formula  symmetry  method  computed Eg [eV]
orthorhombic CdZn4Te4S  Imm2  DD-r²SCANH with spin-orbit coupling  2.09